Calculated properties

rev-vdW-DF2 run on Sn2Ge2SSe3 [Pm], sheet, 2 layers finished: mean nearest-neighbor separation = 2.597 angstrom, distance between the outermost atomic planes = 19.59 angstrom, avg. interlayer spacing = 11.23 angstrom
DFT-PBEsol run on NiIrGeSi (110) [Pmm2, No. 25], d_slab = 6.8 Å finished: work function φ = 4.8 eV
DFT-r2SCAN run on RhPt [P4/mmm] finished: average volume per atom = 15 A^3/atom
DFT (LDA) run on Al₂In₂PAs₃ (010) [Cm, No. 8], d_slab = 6.2 Å finished: conduction band minimum below the vacuum level = 4.9 eV
MACE-MPA-0 (machine-learned potential) run on BeMg₃O₄ [Cm, No. 8] finished: enthalpy of formation = -2.7 eV/atom
DFT-PBEsol run on TaTiSi₂ (112̄0) [P6̄m2, No. 187], d_slab = 8.7 Å finished: density of states N(E) averaged over approximately EF ± 0.2 eV = 0.663 states/eV per atom
PBEsol+U run on ilmenite SnMgO₃ finished: calculated energy gap = 2.7 eV [experimental value: SnMgO3 (phase not stated): optical gap 3.38 eV (film, direct allowed, spray-deposited from 1:1 Mg:Sn solution, annealed at 500 C, Tauc plot)]
DFT (LDA) run on L12 FePd₃ (111) [Pm3̄m, No. 221], d_slab = 11.2 Å finished: density of states N(E) averaged over approximately EF ± 0.2 eV = 0.998 states/eV per atom, spin polarization ratio near the Fermi energy = -47.19 %, maximum atom-resolved spin moment = 3.299 μ_B